1. I4/mcm Nb5Si3(100) on P213 RuGe(100): r2SCAN+rVV10 shortest distance across 2.38 Å, interface dipole -0.848 eV
2. Fm-3m YH2(110) on Pm-3m SrTiO3(100): r2SCAN+rVV10 shortest distance across 2.08 Å, interface dipole -2.25 eV
3. C2/m Ni3Sn4(001) on P4/mmm MnPt(001): r2SCAN+rVV10 shortest distance across 2.61 Å
4. orthorhombic La2TiO5(001) with an α-Ta(110) overlayer, fit 2: r2SCAN+rVV10 shortest distance across 1.99 Å, interface dipole 2.79 eV